Task: estimate the scalar-relativistic MP2 result for an isolated pair of neutral Rb and Os atoms (lowest electronic state found, head-on collision, by centre-of-mass energy) (remark: not checked against measurements).
Answer: minimum internuclear distance at a collision energy of 300 eV 0.942 angstrom, minimum internuclear distance at a collision energy of 1000 eV 0.698 angstrom and minimum internuclear distance at a collision energy of 3000 eV 0.513 angstrom

Q: What does hybrid DFT (HSE06) give for a vacancy of Ga next to a vacancy of N in wurtzite GaN in P63mc (charge -1, spin 1/2, about C1 symmetry, nucleus: Ga with 4 N at 1.85 to 1.98 Å, 3.87 Å from the atom with the most spin) (remark: the isotropic part lacks core polarization)?
A: The ⁶⁹Ga principal hyperfine coupling constant (smallest in magnitude) is -6.25 MHz, the ⁶⁹Ga A-tensor eigenvalue of intermediate magnitude is -7.11 MHz and the ⁶⁹Ga A-tensor eigenvalue of largest magnitude is -7.18 MHz.

Task: estimate the harmonic transition-state theory on rev-vdW-DF2 result for cleavage of RhH(PF3)* into RhH* and PF3* on MnP-type RhSi(011) terminated by Si (axis convention b < a < c) (remark: this method missed its lab check on barriers).
Answer: 200 °C forward rate constant, log10(k/s⁻¹) -3.0, 300 °C forward rate constant, log10(k/s⁻¹) -0.3, 400 °C forward rate constant, log10(k/s⁻¹) 1.6 and log₁₀(k_−1/s⁻¹), reverse step, per site with θ = 1 for each reacting adsorbate, T = 300 °C 5.6

Q: What does DFT (PBEsol) give for the homoepitaxial Ir adatom on fcc Ir(111) (in a larger cell of 150 sites, ideal cut) (remark: the same calculation in r2SCAN missed its lab check)?
A: The migration barrier is 0.41 eV.

Task: estimate the r2SCAN on r2SCAN+rVV10 geometries result for one Cl2 molecule in Si36F8O68 model of FSG (SiOF) containing 7 atom % F (remark: not checked against measurements; the glass is a bond-switching model).
Answer: median activation energy of permeability for 5 model cells (peak of the lowest-barrier path across the glass, gas-phase reference) 1.38 eV and median of E_TS − E_min for diffusion over 5 cells (TS: highest point of the easiest path through the glass, min: lowest-energy site) 1.43 eV

Q: What does RPBE on rescaled r2SCAN geometries give for a free-standing [100] NW (diameter 1.84 nm) of Ru-Al compound RuAl in No. 221 (60 atoms per repeat, as Al30Ru30) (remark: this method missed its lab check on elements' work functions)?
A: The work function is 4.20 eV.

Task: estimate the rev-vdW-DF2 result for a 5-layer stack of WS2 in AbA CaC AbA BaB AcA stacking (sites lettered from the bottom, anions in capitals) (remark: not checked against measurements).
Answer: lattice const. (fixed to the 1L value) 3.170 angstrom, interlayer binding energy E_b per interface 22.62 meV/Å^2, electrostatic potential of the top vacuum region relative to the bottom one -61.2 mV and out-of-plane 2D polarisation (positive upwards) -0.542 pC/m

Task: estimate the ωB97M-V//r2SCAN+rVV10 result for the ligand transfer F* + SiCl2(CH3)2 → Cl* + SiFCl(CH3)2, which hands Cl to a top Hf atom (originally bonded to 6 F) on (100) facet of HfF4 (1.52 nm² cell) (remark: r2SCAN+rVV10 missed its lab check on barriers).
Answer: intrinsic barrier from the adsorbed state 1.02 eV, transition-state energy vs. reactants at infinite separation 0.03 eV, reverse barrier from the adsorbed products 1.03 eV and overall energy barrier, desorption included (largest energy rise from any state to any later state) 1.02 eV

Task: estimate the PBEsol + a Boltzmann size-effect model result for CsCl-type LiAg (averaged over orientations, single crystal with fully diffuse surfaces) (remark: not checked against measurements; its bulk resistivity comes from a calculation that missed its lab check).
Answer: ρ_film (5 nm, 295 K) 16.6 μΩ cm, ρ_film (10 nm, 295 K) 12.1 μΩ cm, ρ_film (20 nm, 295 K) 9.58 μΩ cm and ρ_film (50 nm, 295 K) 8.04 μΩ cm

Task: estimate the rev-vdW-DF2 result for the band of the symmetric N-H stretch of NH2 bonded to Si (the lower in wavenumber of 2 such; one mode per cell) at the reacting site after the step N-H* + MoO2Cl2 → N-MoO2Cl* + HCl on NH2/H-terminated Si(100)-(2×1) (one of each per dimer, all NH2 on the same side of the dimer row) (1.2 nm² cell) (remark: not checked against measurements; the product may have lower forms).
Answer: IR intensity per cell with the field normal to the surface 2.2 km/mol

Task: estimate the harmonic transition-state theory on rev-vdW-DF2 result for the cleavage of cyclo[C(CH2CH3)(SiI)CHCHCHCH]* into (EtCp)* and SiI* on the Si-terminated (011) facet of IrSi (cell edges b < a < c) (remark: this method missed its lab check on barriers; an adsorbate has partly split).
Answer: log₁₀(k_−1/s⁻¹), reverse step, per site with θ = 1 for each reacting adsorbate, T = 300 °C 5.5

Q: What does rev-vdW-DF2 give for *CH3OH → *CH2OH + *H over Mo(111) (remark: not checked against measurements)?
A: The reaction energy with each species adsorbed separately is -0.33 eV.

Task: estimate the rev-vdW-DF2//r2SCAN+rVV10 result for the reaction Hf(NMe2)4 → HfC8H24N4(H)* (in which the surface's O-H bond parts, with what it took from the surface in brackets; Hf(NMe2)4 = tetrakis(dimethylamido)hafnium) at a full inhibitor layer of methanesulfonic acid (bound by MeSO3H + OH* → CH3SO3* + H2O; 4.2 per nm²) on amorphous HfO2 film surface with an areal OH density of 6.7/nm² (1.19 nm² cell) (remark: not checked against measurements; one patch of a glass that a learned potential made; other bonds change too).
Answer: E_TS − E(separated reactants) 1.00 eV, transition-state energy relative to the adsorbed state 1.76 eV and TS energy on the inhibited surface relative to that on the uninhibited surface, each at its best site 2.87 eV

Task: estimate the r2SCAN ΔSCF on r2SCAN+rVV10 geometries result for an O atom (in C2F3O2; bonded to C, and to Ti of the surface; one of 2 alike) of reacted CF3COOH (split into C2F3O2 (on Ti) and H (on N)) on bare TiN(100) (coverage 0.86 per nm²) (remark: not checked against measurements; other products may be lower).
Answer: O 1s BE shift (after adding the work function of the surface without adsorbates, reference: O attached to C in CF3COOH vapor) -4.44 eV, initial-state component of the O 1s binding energy shift with respect to O bound to C in gaseous CF3COOH, vacuum-referenced by adding the adsorbate-free surface's work function -0.98 eV and O 1s BE shift due to final-state effects, referenced to O bound to C in CF3COOH vapor (WF of the adsorbate-free surface added to the BE) -3.46 eV

Task: estimate the HSE06 on r2SCAN geometries result for a Zn atom (bonded to 3 O; to 4 O without the defect; 2.15 Å from the defect) at an O vacancy holding one H (charge -1; as H on metal; the missing O was bonded to 2 In and 1 Ga; nearest metals Zn at 1.5 Å, In at 1.9 Å, Zn at 2.1 Å, Zn at 2.6 Å and Ga at 3.0 Å) in melt-quenched amorphous InGaZnO4 (quench rate 270 K/ps) (remark: such values missed their lab check; a learned potential made the glass; metals trap two of the electrons, and in HSE06 such forms are almost never as stable as charge +1; includes a lasting rearrangement of the glass; the sign means little, as η is near 1).
Answer: ⁶⁷Zn NQCC (C_Q) -47.9 MHz

Q: What does DFT (r2SCAN) give for an O atom (neighbours Ga at 1.86 Å (which has 4 O), Ga at 1.90 Å (4 O), In at 2.19 Å (5 O); 2.61 Å from the defect) at interstitial H (charge -1; as H on metal; nearest metals Zn at 1.7 Å, Ga at 1.7 Å, Zn at 2.3 Å, Zn at 2.7 Å and Ga at 3.1 Å) in a-InGaZnO (In:Ga:Zn = 4:1:1) (remark: not checked against measurements; a learned potential made the glass; usually not the lowest form at this charge; without the cell's charged background, about 0.2 eV higher per unit of positive charge; with the core hole its sign may differ)?
A: The initial-state O 1s binding energy relative to the average for oxygen in the defect-free film is 0.14 eV and the initial-state O 1s core-level binding energy shift relative to the same atom in the defect-free structure is -0.42 eV.